Computed values

Formula & Symmetry & Method & Total energy with respect to the Aem2 structure [meV atom⁻¹] \\
\hline
Cd2GeSe4 & I-42m & PBEsol & -48.83 \\